Computed values

formula & symmetry & theory & average volume per atom [Å^3/atom] \\
\hline
ZrSi$_{3}$CGe$_{3}$ & Pmm2 & PET-OMAD-S (machine-learned potential) & 19 \\
LaPd$_{2}$Ge$_{2}$ & I4/mmm & PBEsol & 19 \\